First-principles data

GGA-PBEsol run on CsBiSSe [R3m], +1.6% biaxial strain in the (0001) plane finished: volume per atom = 31.9 Å3/atom
r²SCAN+rVV10 run on monoclinic C10H8BrP3O2 [P21/m] finished: me* = 2.23 m0
HSE06 run on monoclinic HfZrTiNi4As3P [Pm], +2% equibiaxial strain in (001) (remark: doubtful: the average over energy may be far from the value at the Fermi level itself, and can even change the other way) finished: DOS near EF (about ±0.4 eV) = 0.202 states/eV per atom
MACE-MPA-0 (machine-learned potential) run on trigonal W2Ru [P-3m1], in the unit cell of V2Ru finished: elastic stiffness constant C44 = 110.2 GPa, VRH Poisson's ratio = 0.385, polycrystalline P-wave velocity = 6.022 km s⁻¹, transverse wave speed cT in a polycrystalline solid = 2.609 km s⁻¹, Debye temperature (elastic) = 368.0 K
LDA run on orthorhombic SeO3 [Cmcm], at a pressure of 4 GPa (remark: doubtful: it relaxed to a cell whose proportions differ from the given one's by over 8%) finished: me* = 0.45 m0
SevenNet-0 (machine-learned potential) run on cubic Cs2NaRuC6N6 [Fm-3m] finished: lowest zone-center optical phonon frequency (negative if imaginary) = -62.54 cm⁻¹
r²SCAN run on orthorhombic YAlGaN3 [Imm2] finished: me* = 0.22 m0
GGA-PBEsol run on trigonal LaTiAl2O6 [P-3m1] finished: volume per atom = 11.5 Å3/atom
PET-OMAD-S (machine-learned potential) run on orthorhombic NbVReMoB4 [Amm2], -0.5% equibiaxial strain in (100) finished: volume per atom = 9.9 Å3/atom
GGA-PBEsol run on NbV3 [P4/nmm] finished: volume per atom = 14.1 Å3/atom
PET-MAD-S 1.6+D3(BJ) (machine-learned potential) run on orthorhombic SiI3At [Pmn21] finished: volume per atom = 43.3 Å3/atom
HSE12s run on SrScS2 [R-3m] finished: Debye temperature (elastic) = 439.9 K
HSE06 run on hexagonal Sn6Se5S [P-62m] finished: computed VBM–CBM gap = 0.00 eV
GGA-PBEsol run on orthorhombic MnVCo3Ni3 [Amm2] finished: DOS near EF (about ±0.2 eV) = 0.956 states/eV per atom, spin polarization near the Fermi level = 3.43 %, highest spin magnetic moment among all atomic sites = 2.837 μB
B3LYP run on hexagonal BBr3 [P63/m], at a pressure of 8 GPa finished: computed VBM–CBM gap = 4.53 eV
HSE06 run on Cs4Au2PBi [Amm2] finished: heat of formation = -0.48 eV per atom